Simulation summary

Task: estimate the PBEsol on HSE06 geometries result for the B-Si pair (B_C–Si_C) in 4H-carborundum (4H polytype, charge 0, spin 1/2, on the quasi-cubic site of C and the quasi-cubic site of C, about C1 symmetry, nucleus: C with 4 Si at 1.88 to 1.89 Å, 3.11 Å from the atom with the most spin).
Answer: A_iso(¹³C) 17.2 MHz, dipolar part of the ¹³C hyperfine interaction, (A∥ − A_iso)/2 5.04 MHz and Voronoi atomic spin population ρ 0.050 electrons

Task: estimate the PBEsol on HSE06 geometries result for the Be-Be pair (Be_C–Be_C) in carbon (Fd-3m) (charge 0, spin 1, about C3v symmetry, nucleus: C with 3 C at 1.50 to 1.57 Å and 1 Be at 1.60 Å, 2.99 Å from the atom with the most spin, mean of 3 alike).
Answer: A_iso(¹³C) 8.83 MHz, dipolar part of the ¹³C hyperfine interaction, (A∥ − A_iso)/2 4.68 MHz and Voronoi atomic spin population ρ 0.072 electrons

Q: What does r2SCAN on HSE06 geometries give for the C-Mg pair (C_O–Mg_Zr) in monoclinic zirconium(IV) oxide (charge -1, spin 1/2, on the O site with 3 Zr at a mean 2.09 Å, about C1 symmetry, nucleus: C with 1 O at 1.40 Å, 3 Zr at 2.27 to 2.61 Å and 1 Mg at 2.50 Å, part of the defect and with the most spin) (remark: this charge is never the stable one; in a test radical the isotropic part was over 25% off the all-electron value)?
A: The A_iso(¹³C) is 95.4 MHz and the dipolar part of the ¹³C hyperfine interaction, (A∥ − A_iso)/2 is 56.4 MHz.

Task: estimate the PBEsol on HSE06 geometries result for the C-vacancy pair (C_Al–V_Al) in sapphire (aluminum(III) oxide) (charge +1, spin 3/2, about C1 symmetry, nucleus: C with 3 O at 1.28 to 1.29 Å, part of the defect, 6.88 Å from the atom with the most spin) (remark: a state with opposed spins is lower; the ground state is unsure).
Answer: A_iso(¹³C) -0.09 MHz, dipolar part of the ¹³C hyperfine interaction, (A∥ − A_iso)/2 0.20 MHz and Voronoi atomic spin population ρ -0.001 electrons